DFT results

crystal  system  functional  remark  Si interstitial(cy) migration barrier along [-101] [eV]  Si interstitial(cy) migration barrier along [1-21] [eV]
Si diffusion along the coincidence interface of Cu(111) with bcc Ta(110)  matched at 14:10 surface cells, rotated by 10.2°, Ta strained by 3.1% and -2.7%  DFT-r2SCAN  this method missed its lab check; an idealized interface  0.79  0.79